Computed values

Calculations on Hf4AlN2Te (P-6m2) with TM yield a density of states within about 0.2 eV of the Fermi energy of 0.397 states/eV per atom.